Calculated properties

With HSE06, we obtain for O on S's site beside O on S's site in the same plane in free-standing monolayer 2H-MoS2 (remark: not checked against measurements) a charge-neutral formation energy with respect to O<sub>2</sub> gas and α-sulfur of -2.00 eV. With rev-vdW-DF2, we obtain for Cl on Se's site beside a vacancy of Se across the layer in free-standing monolayer 2H-WSe2 (remark: not checked against measurements) an uncharged-defect formation energy (μ from Cl<sub>2</sub> gas and solid Se) of 3.10 eV.